r2SCAN+rVV10 run on Nd-doped rutile TiO2 with 1 Nd replacing Ti and 1 interstitial H per 16 formula units, lowest-energy config. found, stress σ = 0, s.g. P1 (remark: not checked against measurements; the rutile cell is partly reconstructed; the rutile cell can't hold a distortion that may lower it) finished: average length of the bonds to titanium = 1.950 Å, smallest nearest-neighbor distance around Ti = 1.821 Å, ECoN(Ti) = 5.7, largest Ti displacement magnitude u_max from ideal positions = 0.22 Å, average length of the bonds to neodymium = 2.290 Å, smallest nearest-neighbor distance around Nd = 2.220 Å
r2SCAN+rVV10 run on bismuth- and fluorine-doped TiO2 of the α-PbO2 type (1 Bi in place of titanium and 1 F in place of oxygen in 16 formula units), lowest-energy config. found, stress σ = 0, s.g. P1 (remark: not checked against measurements; the α-PbO2-type cell's phonons weren't tested) finished: average length of the bonds to titanium = 1.938 Å, ECoN(Ti) = 5.4, average length of the bonds to bismuth = 2.266 Å, ECoN(Bi) = 6